crystal & space group & system & functional & remark & result \\
\hline
Ca3SSe2 & Pm, #6 & - & PBEsol & - & CBM effective mass 0.32 m_0 \\
CoNi4PdPt2Si4 & Amm2, #38 & under biaxial strain of +0.5% in the (001) plane & HSE06 & - & calculated band gap 0.0 eV \\
BaO6RhSc & P312, #149 & - & BEEF-vdW & - & ΔE_f -1.8 eV/atom \\
C10H10F6ClN2P & C2/m, #12 & +4.5% shear, axes [100] and [010] & r2SCAN+rVV10 & doubtful & CBM effective mass 3.35 m_0 \\
FeGaMnNb & P-43m, #215 & lattice parameters set to VMnFeGa values & HISS & doubtful: the cells may be in different spin or electronic states, so their differences needn't come from the stated change & net spin moment 0.5 Bohr magnetons per atom \\
UFeGa & P-62m & +0.8% uniaxial strain along [0001] & r²SCAN & doubtful & net spin moment 0.2 Bohr magnetons per atom \\
S6Sn2Ta & R-3, #148 & - & r2SCAN+rVV10 & - & near-Fermi-level density of states (DOS, window half-width ≈ 0.2 eV) 0.222 states/eV per atom \\
orthorhombic CrO3Y & - & +1.6% [100] uniaxial strain & r2SCAN+rVV10 & not the ground state & net spin moment 0.6 Bohr magnetons per atom \\
S3SnTeTi & - & sheet & rev-vdW-DF2 & doubtful & workfunction 5.8 eV \\
Zr3TiO8 & P-43m & -2.4% biaxial strain in the (001) plane & PBEsol & - & volume per atom 10 Å3/atom \\
Ca2Hf2O3S3 & Fmm2, #42 & lattice parameters set to Ca2Ti2S3O3 values & r²SCAN & - & CBM effective mass 0.58 m_0 \\
Co4PtNi4 & I4/mmm & - & EAM (force field) & - & volume per atom 11 Å3/atom \\
MgTe3Zn2 & Imm2, #44 & - & LDA & - & ΔE_f -0.5 eV/atom \\
Zr2TiPtS8 & P2/m & +1.2% uniaxial strain along [010] & r2SCANh & - & calculated E_g^dir 1.468 eV \\
Al3As5BIn & R3m, #160 & - & PBEsol & - & ΔE_f -0.1 eV/atom \\
Ag4In3 & I4/mmm, #139 & - & r²SCAN & - & ΔE_f 0.0 eV/atom \\
W7Co6 & R-3m & +2.4% biaxial strain in the (10-10) plane & EAM (force field) & - & volume per atom 15 Å3/atom \\
CoGdPb5 & P4/mmm, #123 & under biaxial strain of -1% in the (001) plane & PBEsol & - & cell parameter a 4.690 angstrom; lattice parameter c 8.004 angstrom; crystal density 11.81 g/cm³; mean nearest-neighbour distance 2.955 angstrom; d_min(Gd–first shell) 3.316 angstrom; longest Gd bond length in the first coordination shell 3.394 angstrom \\
Cu2Ni3Pt & P-3m1, #164 & - & HSE06 & - & calculated band gap 0.0 eV \\
C6Sc8Zr & R-3, #148 & 1.5 GPa & r²SCAN & - & volume per atom 16 Å3/atom \\
ZrV2Te4 & C2/m & - & AM05 & - & near-Fermi-level density of states (DOS, window half-width ≈ 0.2 eV) 0.890 states/eV per atom; largest local spin magnetic moment μ_spin 1.684 μ_B \\
Si2Y & P6/mmm, #191 & +3.38% shear, axes [1-100] and [11-20] & SOGGA & doubtful: the k-mesh, or the interpolation on it, may be too coarse & strain energy E_s -1.344 meV/atom; τ_shear -0.236 GPa \\
BiNa2Rb & Fm-3m, #225 & - & MACE-MPA-0 (machine-learned potential) & - & bulk modulus B_0 13 GPa \\
AgPd2Sn & P4/mmm, #123 & lattice parameters set to Pd2CuSn values & r²SCAN & - & near-Fermi-level density of states (DOS, window half-width ≈ 0.2 eV) 0.410 states/eV per atom; mean Fermi velocity ⟨v_F⟩ 6.808 10⁵ m/s; polycrystalline shear modulus in the Voigt-Reuss-Hill approximation 61.44 GPa; Hill Young's modulus E_H 168.8 GPa; elastic stiffness constant C11 277.1 GPa; elastic stiffness constant C12 185.7 GPa \\